Computed values

With r²SCAN, we obtain for an O vacancy with added H near the interface of amorphous Al2O3 on amorphous InGaZnO4 (0.2 Å into the amorphous InGaZnO4 from interface 1) (remark: one site in one model; a lower structure may be missing; the passivant doesn't stay bonded at the defect; its depth differs with its charge; includes a wider rearrangement of the stack; not checked against measurements) an Eb(H) referenced to H interstitial 4.7 Å inside a-InGaZnO4, bound > 0, EF = EV of a-InGaZnO4 of -0.40 eV, a H binding energy relative to interstitial H 4.7 Å into a-InGaZnO4, positive if bound, EF at midgap of a-InGaZnO4 of -0.40 eV and a H binding energy relative to interstitial H 4.7 Å into a-InGaZnO4, positive if bound, EF at the CBM of a-InGaZnO4 of -0.40 eV.